Formula	Symmetry	Functional	Computed direct gap E$_{g}$,dir [eV]
Al4PAs3	R3m	LAK	2.900